At the HSE06+D3(BJ) level, H_i× in 2H-VSe2 (24-atom host supercell) shows a computed widest gap near the Fermi level of 0.390 eV, a computed gap between filled and empty levels of 0.390 eV, a net spin moment of the cell of 7 μB and a largest spin moment on one atom of 1.241 μB.